Calculated properties

Measurements on Li2SiF6 (P321) find a formation enthalpy of -704.4 kcal/mol (298 K). Within HSE06, Li2SiF6 (P4_2/mnm) is found to have a formation energy from the elements of -3.27 eV per atom.
AgLaO2 (R-3m) was studied in r2SCAN, where its formation energy from the elements equals -2.37 eV per atom.
SrBiO2I (Cmcm) was studied in r²SCAN+rVV10, where its formation energy from the elements equals -2.06 eV per atom.
Within PBE, HfTa3Ge (P4/nmm) is found to have a formation energy from the elements of -0.27 eV per atom.
Within r²SCAN+rVV10, Cs2ThBr6 (Fm-3m) is found to have a formation energy from the elements of -2.09 eV per atom.
LuNiPb (Pnma) was studied in r2SCAN, where its formation energy from the elements equals -0.42 eV per atom.
Rb5OCl3 (P4/mmm) was studied in r2SCAN, where its formation energy from the elements equals -1.79 eV per atom.
Rb2LiYP2 (P-4m2) was studied in r²SCANh, where its formation energy from the elements equals -0.96 eV per atom.